Recoil-free γ-ray resonance absorption by gold-197 in Au1 Se2 Y1 (P-421m) was studied in r2SCAN, where its quadrupole splitting (QS) at the Au site equals 1.05 mm/s, its main component V_zz of the EFG tensor at Au equals 9.87 ×10²¹ V/m² and its EFG asymmetry parameter η at the Au site equals 0.00.
Recoil-free γ-ray resonance absorption by gold-197 in Au1 C1 Cr1 Sc2 (P4/mmm) was studied in r2SCAN, where its quadrupole splitting (QS) at the Au site equals 1.79 mm/s, its main component V_zz of the EFG tensor at Au equals 16.9 ×10²¹ V/m² and its EFG asymmetry parameter η at the Au site equals 0.00.
Within r2SCAN, recoil-free γ-ray resonance absorption by gold-197 in Au1 La2 Si1 (P21/m) is found to have a quadrupole splitting (QS) at the Au site of 2.47 mm/s, a main component V_zz of the EFG tensor at Au of 23.0 ×10²¹ V/m² and an EFG asymmetry parameter η at the Au site of 0.24.
The 193Ir Mössbauer spectrum of Y2RuIrIn (Imm2) was studied in r2SCAN, where its quadrupole splitting (QS) at the Ir site equals -2.29 mm/s, its main component V_zz of the EFG tensor at Ir equals -14.4 ×10²¹ V/m² and its EFG asymmetry parameter η at the Ir site equals 0.44.
Recoil-free γ-ray resonance absorption by gold-197 in Au2 Ba1 Sn2 (I4/mmm) was studied in r2SCAN, where its quadrupole splitting (QS) at the Au site equals -0.52 mm/s, its main component V_zz of the EFG tensor at Au equals -4.88 ×10²¹ V/m² and its EFG asymmetry parameter η at the Au site equals 0.00.
Recoil-free γ-ray resonance absorption by gold-197 in Au4 In4 Sr1 (P42/nmc) was studied in r2SCAN, where its quadrupole splitting (QS) at the Au site equals -1.37 mm/s, its main component V_zz of the EFG tensor at Au equals -12.7 ×10²¹ V/m² and its EFG asymmetry parameter η at the Au site equals 0.32.
Within r2SCAN, recoil-free γ-ray resonance absorption by iridium-193 in Ir1 Nb1 Ni1 (P63/mmc) is found to have a quadrupole splitting (QS) at the Ir site of -3.84 mm/s, a main component V_zz of the EFG tensor at Ir of -24.9 ×10²¹ V/m² and an EFG asymmetry parameter η at the Ir site of 0.00.
Within r²SCAN+rVV10, recoil-free γ-ray resonance absorption by iridium-193 in Br2 Cl4 Ir1 Tl2 (C2/m) is found to have a quadrupole splitting (QS) at the Ir site of 0.36 mm/s, a main component V_zz of the EFG tensor at Ir of 2.18 ×10²¹ V/m² and an EFG asymmetry parameter η at the Ir site of 0.67.
Within r2SCAN, recoil-free γ-ray resonance absorption by gold-197 in Ag3 Au1 Zn3 (Cmmm) is found to have a quadrupole splitting (QS) at the Au site of -0.40 mm/s, a main component V_zz of the EFG tensor at Au of -3.51 ×10²¹ V/m² and an EFG asymmetry parameter η at the Au site of 0.71.
Within r2SCAN, the 197Au Mössbauer spectrum of Au2GeSb (R-3m) is found to have a quadrupole splitting (QS) at the Au site of 0.12 mm/s, a main component V_zz of the EFG tensor at Au of 1.16 ×10²¹ V/m² and an EFG asymmetry parameter η at the Au site of 0.00.
Within r2SCAN, recoil-free γ-ray resonance absorption by gold-197 in Au1 Rh5 Y6 (Cmmm) is found to have a quadrupole splitting (QS) at the Au site of 0.14 mm/s, a main component V_zz of the EFG tensor at Au of 1.25 ×10²¹ V/m² and an EFG asymmetry parameter η at the Au site of 0.38.
Recoil-free γ-ray resonance absorption by iridium-193 in Ir1 Mo1 Zn2 (P4mm) was studied in r2SCAN, where its quadrupole splitting (QS) at the Ir site equals 0.14 mm/s, its main component V_zz of the EFG tensor at Ir equals 0.89 ×10²¹ V/m² and its EFG asymmetry parameter η at the Ir site equals 0.00.
Within r2SCAN, the 193Ir Mössbauer spectrum of Ra2ZnIrO6 (Fm-3m) is found to have a quadrupole splitting (QS) at the Ir site of 0.02 mm/s, a main component V_zz of the EFG tensor at Ir of 0.158 ×10²¹ V/m² and an EFG asymmetry parameter η at the Ir site of 0.00.
Within r²SCAN+rVV10, recoil-free γ-ray resonance absorption by gold-197 in Au1 H1 I2 K4 (P2/m) is found to have a quadrupole splitting (QS) at the Au site of -0.48 mm/s, a main component V_zz of the EFG tensor at Au of -4.21 ×10²¹ V/m² and an EFG asymmetry parameter η at the Au site of 0.70.
Recoil-free γ-ray resonance absorption by gold-197 in Au4 Sn1 Zn4 (I4/m) was studied in r2SCAN, where its quadrupole splitting (QS) at the Au site equals 0.58 mm/s, its main component V_zz of the EFG tensor at Au equals 5.06 ×10²¹ V/m² and its EFG asymmetry parameter η at the Au site equals 0.72.
Recoil-free γ-ray resonance absorption by gold-197 in Al1 Au2 Ba1 (P63/mmc) was studied in r2SCAN, where its quadrupole splitting (QS) at the Au site equals 2.84 mm/s, its main component V_zz of the EFG tensor at Au equals 26.7 ×10²¹ V/m² and its EFG asymmetry parameter η at the Au site equals 0.00.
Within r2SCAN, recoil-free γ-ray resonance absorption by gold-197 in Au1 La2 P3 Pt4 (P-4m2) is found to have a quadrupole splitting (QS) at the Au site of 0.81 mm/s, a main component V_zz of the EFG tensor at Au of 7.60 ×10²¹ V/m² and an EFG asymmetry parameter η at the Au site of 0.00.
Recoil-free γ-ray resonance absorption by gold-197 in Ag1 Au2 Cd2 Mg1 Y3 (Amm2) was studied in r2SCAN, where its quadrupole splitting (QS) at the Au site equals 2.26 mm/s, its main component V_zz of the EFG tensor at Au equals 21.2 ×10²¹ V/m² and its EFG asymmetry parameter η at the Au site equals 0.18.
Within r2SCAN, recoil-free γ-ray resonance absorption by iridium-193 in Ga7 Ir2 Y3 (Cmmm) is found to have a quadrupole splitting (QS) at the Ir site of -1.94 mm/s, a main component V_zz of the EFG tensor at Ir of -12.2 ×10²¹ V/m² and an EFG asymmetry parameter η at the Ir site of 0.44.
Recoil-free γ-ray resonance absorption by gold-197 in Ag2 Au1 Ca3 In3 (P-62m) was studied in r2SCAN, where its quadrupole splitting (QS) at the Au site equals 0.21 mm/s, its main component V_zz of the EFG tensor at Au equals 2.00 ×10²¹ V/m² and its EFG asymmetry parameter η at the Au site equals 0.00.
Within r2SCAN, the 193Ir Mössbauer spectrum of SrIr2Si2 (Fddd) is found to have a quadrupole splitting (QS) at the Ir site of -1.29 mm/s, a main component V_zz of the EFG tensor at Ir of -8.10 ×10²¹ V/m² and an EFG asymmetry parameter η at the Ir site of 0.43.
Within r2SCAN, the 197Au Mössbauer spectrum of YMg11Au (C2/m) is found to have a quadrupole splitting (QS) at the Au site of -0.54 mm/s, a main component V_zz of the EFG tensor at Au of -4.87 ×10²¹ V/m² and an EFG asymmetry parameter η at the Au site of 0.53.
Within r2SCAN, recoil-free γ-ray resonance absorption by gold-197 in Au1 Ga6 Pd5 (Cmmm) is found to have a quadrupole splitting (QS) at the Au site of 0.25 mm/s, a main component V_zz of the EFG tensor at Au of 2.29 ×10²¹ V/m² and an EFG asymmetry parameter η at the Au site of 0.39.
Recoil-free γ-ray resonance absorption by gold-197 in Au2 Na3 Sn4 (C2/m) was studied in r2SCAN, where its quadrupole splitting (QS) at the Au site equals 4.14 mm/s, its main component V_zz of the EFG tensor at Au equals 39.0 ×10²¹ V/m² and its EFG asymmetry parameter η at the Au site equals 0.08.